DFT results

Sc diffusion by exchange with a vacancy in dinickel silicide (No. 62) (Ni-site species + V_Ni pair, cell setting with b < a < c) was studied in PBEsol on r²SCAN geometries (remark: the same calculation in r2SCAN missed its lab check), where its activation energy of diffusion at a fixed vacancy concentration equals 1.51 eV. Pt diffusion by exchange with a vacancy in tantalum(III) nitride (No. 187) (replacing nitrogen, with a nitrogen-site vacancy as its partner) was studied in r2SCAN (remark: this method missed its lab check; an upper bound), where its activation energy of diffusion at a fixed vacancy concentration equals 3.35 eV. Within optB86b-vdW on r²SCAN geometries, Ga diffusion by exchange with a vacancy in gold dialuminide (No. 225) (replacing aluminum, with an aluminum-site vacancy as its partner) (remark: the same calculation in r2SCAN missed its lab check) is found to have an activation energy of diffusion at a fixed vacancy concentration of 0.83 eV. Within optB86b-vdW on r²SCAN geometries, Rh migration by the vacancy mechanism in WC (P-6m2) (on C's site, paired with a vacancy of C) (remark: the same calculation in r2SCAN missed its lab check; an upper bound) is found to have an activation energy of diffusion at a fixed vacancy concentration of 2.51 eV. Na migration by the vacancy mechanism in Ru2Al3 (I4/mmm) (on Ru's site, paired with a vacancy of Ru) was studied in RPBE on r²SCAN geometries (remark: the same calculation in r2SCAN missed its lab check; an upper bound), where its activation energy of diffusion at a fixed vacancy concentration equals 2.42 eV. Ag migration by the vacancy mechanism in TiSi2 (Cmcm) (on Si's site, paired with a vacancy of Si, axes a < c < b) was studied in optB86b-vdW on r²SCAN geometries (remark: the same calculation in r2SCAN missed its lab check), where its activation energy of diffusion at a fixed vacancy concentration equals 0.81 eV. Cr migration by the vacancy mechanism in ZrC (Fm-3m) (on Zr's site, paired with a vacancy of Zr) was studied in optB86b-vdW on r²SCAN geometries (remark: the same calculation in r2SCAN missed its lab check; a lower path may be missing), where its activation energy of diffusion at a fixed vacancy concentration equals 3.69 eV. Within RPBE on r²SCAN geometries, Ru diffusion by exchange with a vacancy in OsAl (No. 221) (replacing osmium, with an osmium-site vacancy as its partner) (remark: the same calculation in r2SCAN missed its lab check; an upper bound) is found to have an activation energy of diffusion at a fixed vacancy concentration of 2.69 eV. Within RPBE on r²SCAN geometries, Ga migration by the vacancy mechanism in ZrB2 (P6/mmm) (on Zr's site, paired with a vacancy of Zr) (remark: the same calculation in r2SCAN missed its lab check; may not be converged with the cell's size) is found to have an activation energy of diffusion at a fixed vacancy concentration of 4.20 eV. Mg diffusion by exchange with a vacancy in divanadium nitride (No. 162) (replacing vanadium, with a vanadium-site vacancy as its partner) was studied in PBEsol on r²SCAN geometries (remark: the same calculation in r2SCAN missed its lab check), where its activation energy of diffusion at a fixed vacancy concentration equals 2.58 eV. Within r2SCAN, Au diffusion by exchange with a vacancy in vanadium aluminium carbide (No. 194) (replacing aluminum, with an aluminum-site vacancy as its partner) (remark: this method missed its lab check) is found to have an activation energy of diffusion at a fixed vacancy concentration of 0.79 eV. Be diffusion by exchange with a vacancy in zirconium(III) nitride (No. 225) (replacing zirconium, with a zirconium-site vacancy as its partner) was studied in PBEsol on r²SCAN geometries (remark: the same calculation in r2SCAN missed its lab check), where its activation energy of diffusion at a fixed vacancy concentration equals 3.03 eV. Within r2SCAN, Ru diffusion by exchange with a vacancy in niobium trialuminide (No. 139) (starting from Ru_Al + V_Al, lowest-energy pair with Ru moved to the Nb site) (remark: this method missed its lab check) is found to have an activation energy of diffusion at a fixed vacancy concentration of 1.09 eV. Ti diffusion by exchange with a vacancy in IrAl (No. 221) (replacing aluminum, with an aluminum-site vacancy as its partner) was studied in RPBE on r²SCAN geometries (remark: the same calculation in r2SCAN missed its lab check), where its activation energy of diffusion at a fixed vacancy concentration equals 3.10 eV. Within RPBE on r²SCAN geometries, Mg migration by the vacancy mechanism in ScAl (Pm-3m) (on Sc's site, paired with a vacancy of Sc) (remark: the same calculation in r2SCAN missed its lab check; the whole cell distorts, so it may depend on the cell's size; an upper bound) is found to have an activation energy of diffusion at a fixed vacancy concentration of 1.35 eV. Within PBEsol on r²SCAN geometries, Sb diffusion by exchange with a vacancy in titanium carbosilicide (No. 194) (replacing silicon, with a silicon-site vacancy as its partner) (remark: the same calculation in r2SCAN missed its lab check) is found to have an activation energy of diffusion at a fixed vacancy concentration of 0.72 eV.